Calculated properties

Compound  Space group  System  Theory  Remark  Result
Cu2AlBSe4  I-4  -  Hartree-Fock  doubtful: it relaxed to a cell whose proportions differ from the given one's by over 8%  computed smallest valence-to-conduction band gap at the same k-point 9.198 eV
AgZnPO4  I-4  -0.8% biaxial strain in the (001) plane  revM06  -  computed bandgap 5.81 eV
B4PAs2Sb  R3m  +1% biaxial strain in the (11-20) plane  r2SCANh  -  computed bandgap 1.07 eV
Y$_2$ScAg  P4mm, No. 99  on the lattice of Y2ScZn  HSEsol  -  computed bandgap 0.00 eV
In$_5$As$_2$Sb$_3$  Imm2, No. 44  -1.5% biaxial strain in the (001) plane  PET-OMat-S (machine-learned potential)  without LO-TO splitting  top zone-centre optical mode 201 cm^-1
Pb$_2$SeTe  I$\bar{4}$2d, No. 122  -  PET-OMat-S (machine-learned potential)  without LO-TO splitting  top zone-centre optical mode 117 cm^-1
Ru3Ti2Al  P-3m1  -  r2SCAN  -  v$_L$ (polycrystal) 6.697 km s⁻¹; isotropic aggregate V$_S$ 3.624 km s⁻¹; elastic Debye temperature θ$_D$ 499.2 K
Ba$_2$AuCuP$_2$  P$\bar{6}$m2, No. 187  -  PET-OMat-S (machine-learned potential)  -  lowest ω$_{opt}$(Γ) (< 0 if imaginary) 63.97 cm^-1